[GGA-PBEsol] monoclinic (P21/c) HfO2 with Y on 6.25% of the cation sites and compensating vacancies on 1.56% of the O sites, with the dopants filling adjacent cation planes in turn, normal to the polar phase's b axis, stress-free, Hf30Y2O63 cell: mean static k value at fixed strain = 18.1, lowest eigenvalue of the clamped static dielectric tensor = 15.1, second-largest principal static permittivity at constant strain = 18.8, highest principal component of the static clamped-strain permittivity = 20.4
[r²SCAN] titanium-doped tetragonal-phase Hf0.25Zr0.75O2 (P42/nmc), doping level 3.12% of cation sites, stress-free, one quasi-random Zr24Hf7TiO64 cell (remark: the same calculation in r2SCAN+rVV10 missed its lab check): mean static k value at fixed strain = 62.5, lowest eigenvalue of the clamped static dielectric tensor = 18.1, second-largest principal static permittivity at constant strain = 84.0, highest principal component of the static clamped-strain permittivity = 85.4
[r2SCAN+rVV10 with PBEsol's Born charges and ε∞] TiO2/SnO2 superlattice (rutile phase, (100) stacking), 7 and 1 cation planes in turn, stress-free, space group P2/m, the ideal rutile cell's axes, single domain at 0 K and fixed strain (remark: this method missed its lab check; the rutile cell can't hold a distortion that may lower it; functionals disagree on whether it's polar; undoped rutile TiO2 comes out much too soft): directionally averaged static relative permittivity εr = 421, ε⊥(ω = 0) normal to the layers = 73.0, εs along a = 73.0, zero-frequency dielectric constant for E ∥ b = 160, static relative permittivity along the c axis = 1030
[LDA] perovskite-type CaTiO3 co-doped on the Ti sublattice with 1 Ga and 1 Ta per 8 formula units, lowest arrangement found, stress-free, space group P1, pseudocubic axes a ≤ b ≤ c, single domain at 0 K and fixed strain (remark: the same calculation in r2SCAN+rVV10 missed its lab check; functionals disagree over twofold along one direction; the cell is polar, so this may be a frozen ferroelectric's response; r2SCAN+rVV10 overestimates undoped CaTiO3's permittivity): directionally averaged static relative permittivity εr = 169, εs along a = 171, zero-frequency dielectric constant for E ∥ b = 180, static relative permittivity along the c axis = 158
[r2SCAN+rVV10 with PBEsol's Born charges and ε∞] perovskite BaZrO3 with 2 substitutional Ta_Zr and 1 V_Ba in 8 formula units, lowest arrangement found, stress-free, space group R-3m, pseudocubic axes a ≤ b ≤ c, single domain at 0 K and fixed strain (remark: this method missed its lab check): directionally averaged static relative permittivity εr = 52.8, εs along a = 52.8, zero-frequency dielectric constant for E ∥ b = 52.8, static relative permittivity along the c axis = 52.8
[LDA] N-doped m-Hf0.5Zr0.5O2 (P21/c), 3.12% of anion sites substituted, with 1.56% compensating O vacancies, clamped to the polar phase's (001) plane at -2% biaxial strain, in its own lowest orientation, one quasi-random Hf16Zr16O61N2 cell (remark: not checked against measurements): mean static k value at fixed strain = 17.6, clamped out-of-plane static dielectric constant with the long axis normal to the film and the 2-fold axis in-plane = 15.4, tr(ε∞)/3 = 5.26, lowest eigenvalue of the clamped static dielectric tensor = 15.1, second-largest principal static permittivity at constant strain = 18.5, highest principal component of the static clamped-strain permittivity = 19.1
[r²SCAN] monoclinic (P21/c) ZrO2 with Al on 12.5% of the cation sites and compensating vacancies on 3.12% of the O sites, with the dopants clustered on neighbouring sites, stress-free, Zr28Al4O62 cell: mean static k value at fixed strain = 19.6, lowest eigenvalue of the clamped static dielectric tensor = 16.9, second-largest principal static permittivity at constant strain = 19.3, highest principal component of the static clamped-strain permittivity = 22.7
[r2SCAN+rVV10 with PBEsol's Born charges and ε∞] rutile TiO2 with 1 Zn for Ti and 1 W for Ti in 16 formula units, lowest arrangement found, stress-free, space group Fmm2, the ideal rutile cell's axes a ≤ b, single domain at 0 K and fixed strain (remark: this method missed its lab check; functionals disagree over twofold along one direction; undoped rutile TiO2 comes out much too soft): directionally averaged static relative permittivity εr = 349, εs along a = 342, zero-frequency dielectric constant for E ∥ b = 342, static relative permittivity along the c axis = 364
[r2SCAN+rVV10 with PBEsol's Born charges and ε∞] perovskite-type CaTiO3 co-doped on the Ca sublattice with 1 La and 1 Na per 8 formula units, lowest arrangement found, stress-free, space group Pm, pseudocubic axes a ≤ b ≤ c, single domain at 0 K and fixed strain (remark: this method missed its lab check; the perovskite cell's tilts and polarity may come from its cation order; the cell is polar, so this may be a frozen ferroelectric's response; its force constants are noisier than usual; r2SCAN+rVV10 overestimates undoped CaTiO3's permittivity): directionally averaged static relative permittivity εr = 182, εs along a = 296, zero-frequency dielectric constant for E ∥ b = 157, static relative permittivity along the c axis = 91.0
[LDA] polar orthorhombic (Pca21) Hf0.5Zr0.5O2 with Gd on 6.25% of the cation sites, Ti on 3.12% of the cation sites and compensating vacancies on 1.56% of the O sites, stress-free, one quasi-random Zr15Hf14Gd2TiO63 cell: mean static k value at fixed strain = 24.6, κ along the long axis a (static, fixed strain) = 20.7, static dielectric constant along b at fixed strain = 25.6, static k value along the polar c axis at fixed strain = 27.4
[GGA-PBEsol] C-doped tetragonal (P42/nmc) ZrO2 with C on 3.12% of anion sites and charge-compensating O vacancies on 3.12% of O sites, stress-free, Zr32C2O60 cell (remark: the same calculation in r2SCAN+rVV10 missed its lab check): mean static k value at fixed strain = 44.2, lowest eigenvalue of the clamped static dielectric tensor = 22.7, second-largest principal static permittivity at constant strain = 52.3, highest principal component of the static clamped-strain permittivity = 57.6
[r2SCAN+rVV10 with PBEsol's Born charges and ε∞] K-site-substituted KTaO3 in the perovskite structure (1 Na per 8 f.u.), stress-free, space group Pm-3m, pseudocubic axes a ≤ b ≤ c, single domain at 0 K and fixed strain (remark: this method missed its lab check; its force constants are noisier than usual; the soft mode is very sensitive to the pseudopotentials): directionally averaged static relative permittivity εr = 274, εs along a = 274, zero-frequency dielectric constant for E ∥ b = 274, static relative permittivity along the c axis = 274